First-principles data

formula & functional & remark & theoretical gap with tail states [eV] \\
\hline
am-Nb2O5 & r²SCAN on r²SCAN+rVV10 cells & a learned potential made the glass & 3.12 \\
am-SiO2 & HSE06 on r²SCAN+rVV10 cells & a learned potential made the glass & 7.50 \\
amorphous In_2Ga_1O_x & G0W0@r²SCAN & a learned potential made the glass; larger cells give narrower gaps & 2.74 \\
amorphous sp²-bonded BN & HSE06 on r²SCAN+rVV10 cells & the glass is a bond-switching model & 3.39 \\
phosphosilicate glass with one P to eight Si & DD-PBE0 on r²SCAN+rVV10 cells & the glass is a bond-switching model & 10.04 \\
amorphous SnO2 & DFT-HSE06 & a learned potential made the glass; not checked against measurements; this method's gaps are too narrow, to judge by measurements on In-Ga-Zn oxides; larger cells give narrower gaps & 2.01 \\
amorphous In-Ga-Zn-O (In:Ga:Zn = 3:1:2) & G0W0@r²SCAN & a learned potential made the glass; larger cells give narrower gaps & 2.52 \\
amorphous In_5Ti_1O_x & DD-PBE0 & a learned potential made the glass; not checked against measurements; larger cells give narrower gaps & 3.28 \\
am-ZrO2 & HSE06 on r²SCAN+rVV10 cells & a learned potential made the glass & 5.17 \\
amorphous In-Ga-Zn-O (In:Ga:Zn = 5:1:3) & DD-PBE0 & a learned potential made the glass; larger cells give narrower gaps & 2.88 \\
amorphous In_1Zn_5O_x & G0W0@r²SCAN & a learned potential made the glass; larger cells give narrower gaps; not converged in some cells & 2.37 \\
amorphous In-Y oxide (In:Y = 5:1) & DD-PBE0 & a learned potential made the glass; not checked against measurements; larger cells give narrower gaps & 3.14 \\
amorphous In-Al-Zn-O (In:Al:Zn = 3:1:2) & DD-PBE0 & a learned potential made the glass; not checked against measurements; larger cells give narrower gaps & 3.38 \\
amorphous In-Ga-Sn-Zn oxide (In:Ga:Sn:Zn = 2:1:1:2) & DFT-r2SCAN & a learned potential made the glass; not checked against measurements; this method's gaps are too narrow, to judge by measurements on In-Ga-Zn oxides; larger cells give narrower gaps & 1.18 \\
amorphous InGaZnO4 (cooled at 270 K/ps) & DD-PBE0 & a learned potential made the glass; larger cells give narrower gaps & 3.40 \\
amorphous SiOₓ with x = 1.5 & r²SCAN+rVV10 & the glass is a bond-switching model & 3.20 \\
amorphous In_5Mg_1O_x & HISS & a learned potential made the glass; not checked against measurements; larger cells give narrower gaps & 3.05 \\
amorphous In-Sn-Zn-O (In:Sn:Zn = 3:1:2) & DD-RSH-CAM (Thomas-Fermi range) & a learned potential made the glass; not checked against measurements; this method's gaps are too wide, to judge by measurements on In-Ga-Zn oxides; larger cells give narrower gaps & 3.58 \\
organosilicate glass (SiCOH) with CH2 as a quarter of its bridges & PBEsol on r²SCAN+rVV10 cells & the glass is a bond-switching model & 5.04 \\
amorphous In_5Sb_1O_x & DD-RSH-CAM (Thomas-Fermi range) & a learned potential made the glass; not checked against measurements; this method's gaps are too wide, to judge by measurements on In-Ga-Zn oxides; larger cells give narrower gaps & 3.46 \\
borophosphosilicate glass with three B and two P to 14 Si & DD-PBE0 on r²SCAN+rVV10 cells & the glass is a bond-switching model & 9.91 \\
am-Na2Si2O5 & DD-PBE0 on r²SCAN+rVV10 cells & a learned potential made the glass & 8.00 \\
hydrogenated amorphous silicon carbonitride (SiCN:H) with 39% H & HSE06 on r²SCAN+rVV10 cells & the glass is a bond-switching model & 4.76 \\
amorphous Ga_1Zn_5O_x & HISS & a learned potential made the glass; larger cells give narrower gaps & 3.41 \\
porous organosilicate glass (SiCOH) with two methyl groups to three Si & HSE06 on r²SCAN+rVV10 cells & the glass is a bond-switching model & 7.02 \\
amorphous Sn_1Zn_2O_x & DD-RSH-CAM (Thomas-Fermi range) & a learned potential made the glass; not checked against measurements; this method's gaps are too wide, to judge by measurements on In-Ga-Zn oxides; larger cells give narrower gaps & 4.09 \\
amorphous In-Ga-Zn-O (In:Ga:Zn = 2:1:3) & HISS & a learned potential made the glass; larger cells give narrower gaps & 3.10 \\
am-La2Hf2O7 & DD-PBE0 on r²SCAN+rVV10 cells & a learned potential made the glass & 5.84 \\
amorphous In-Zn oxide (In:Zn = 5:1) & DD-PBE0 & a learned potential made the glass; larger cells give narrower gaps & 2.49 \\
amorphous In2O3 & DFT-HSE06 & a learned potential made the glass; this method's gaps are too narrow, to judge by measurements; larger cells give narrower gaps & 1.99 \\
amorphous In-Ga-Zn-O (In:Ga:Zn = 2:3:1) & DD-RSH-CAM (Thomas-Fermi range) & a learned potential made the glass; this method's gaps are too wide, to judge by measurements; larger cells give narrower gaps & 4.45 \\
amorphous In-Ga-Zn-O (In:Ga:Zn = 4:1:1) & DFT-HSE06 & a learned potential made the glass; this method's gaps are too narrow, to judge by measurements; larger cells give narrower gaps & 2.21 \\